* a 4-layer stack of H-MoTe2 in AbA CaC AcA CbC stacking, sites lettered from the bottom, anions in capitals: optB86b-vdW (remark: not checked against measurements; sensitive to the choice of valence shells) interlayer binding energy per interface 25.29 meV/Å²
* amorphous indium-zinc oxide (2:1 In:Zn), Zn atom (bonded to 5 O; 3.69 Å from the defect) at interstitial H (charge -1; as H on metal; nearest metals Zn at 1.7 Å, In at 2.1 Å, In at 2.2 Å, In at 3.0 Å and In at 3.0 Å): r2SCAN (remark: not checked against measurements; a learned potential made the glass; usually not the lowest form at this charge; without the cell's charged background, about 0.2 eV higher per unit of positive charge; with the core hole its sign may differ) initial-state Zn 1s core-level binding energy shift relative to the Zn average in the defect-free film -0.26 eV, initial-state Zn 1s core-level binding energy shift relative to the same atom in the defect-free structure 0.01 eV
* amorphous Ga2O3, O atom (bonded to 3 Ga; 3.21 Å from the defect) at an O vacancy (charge +2; the missing O was bonded to 2 Ga; nearest metals Ga at 2.5 Å, Ga at 2.9 Å, Ga at 3.2 Å, Ga at 3.4 Å and Ga at 3.6 Å): r2SCAN (remark: not checked against measurements; a learned potential made the glass; includes a lasting rearrangement of the glass; without the cell's charged background, about 0.2 eV higher per unit of positive charge; with the core hole its sign may differ) initial-state O 1s core-level binding energy shift relative to the O average in the defect-free film 0.31 eV, initial-state O 1s core-level binding energy shift relative to the same atom in the defect-free structure 0.44 eV
* amorphous InGaZnO4 with a low mass density of 5.24 g cm⁻³, O atom (bonded to 2 In and 1 Zn; 3.98 Å from the defect) at interstitial H (charge +1; as a hydroxyl; nearest metals Zn at 2.4 Å, Zn at 2.4 Å, Zn at 2.7 Å, In at 2.8 Å and Ga at 2.9 Å): r2SCAN (remark: not checked against measurements; a learned potential made the glass; includes a lasting rearrangement of the glass; without the cell's charged background, about 0.2 eV higher per unit of positive charge; with the core hole its sign may differ) initial-state O 1s core-level binding energy shift relative to the O average in the defect-free film -0.80 eV, initial-state O 1s core-level binding energy shift relative to the same atom in the defect-free structure -0.54 eV
* near-interfacial O vacancy in the Al2O3/InP(001) heterostructure (In-terminated substrate), 0.1 Å into the amorphous Al2O3 from interface 1, the upper cation-terminated (001) face of InP against Al2O3, total charge 0, reaction: the O vacancy + H2 → 2 H on its cations: HISS (remark: one path at one site in one model; not checked against measurements) activation barrier in the forward direction 1.03 eV
* β-Si3N4(0001) covered with OH (6.0 nm⁻²) and NH (6.0 nm⁻²), band of the Si-O stretch of OH bonded to Si (3 modes per cell) at the reacting site before the step O-H* + HfCl4 → O-HfCl3* + HCl, 1.5 nm² cell: PBEsol (remark: such values missed their lab check in r2SCAN+rVV10) harmonic freq. (intensity-weighted avg.) 898 cm⁻¹
* Ni2Al3 intermetallic (#164), Co diffusing by the vacancy mechanism, on Al's site, paired with a vacancy of Al, rich limits set by the pure elements or spontaneous vacancies, ignoring other compounds: r2SCAN (remark: this method missed its lab check; an upper bound; diffusion in real samples may be far faster) activation energy of diffusion with equilibrium vacancies, Ni-rich 3.17 eV, activation energy of diffusion with equilibrium vacancies, Al-rich 4.23 eV
* Mg_n (n = 6) on bare rutile-phase TiO2(110), lowest heaped or upright form: r2SCAN+rVV10 (remark: depends on the slab's thickness) shortest Mg-Mg internuclear distance in the cluster 2.78 Å, d_min(O_surf) 1.92 Å, ms of the cluster (Hirshfeld, net) 0.0 μ_B, metal–support adhesion energy of the whole cluster, with the free cluster held in its adsorbed shape (positive if bound) 10.84 eV